crystal	case	method	remark	result
monoclinic-phase (P21/c) HfO2 (001) capacitor with shorted Ta-terminated TaN(111) top and bottom electrodes	8 cation planes thick, clamped to the polar phase's lattice, twofold axis a along the polar phase's long axis, rock-salt TaN strained to fit the film, abrupt single-domain model	TASK on r2SCAN+rVV10 geometries	not checked against measurements	out-of-plane electric field in the film (magnitude) 0.0 MV/cm
shorted FeCAP made of (001)-oriented Pca21 Hf0.5Zr0.5O2 and Mo(110) electrodes	thickness 8 cation planes, chemically ordered alloy, bcc-Mo strained in plane to the ferroelectric, atomically sharp interfaces, monodomain, polarization with respect to the cubic fluorite phase	PBEsol on r2SCAN+rVV10 geometries	not checked against measurements	out-of-plane electric field in the film (negative if it opposes the polarization) -0.4 MV/cm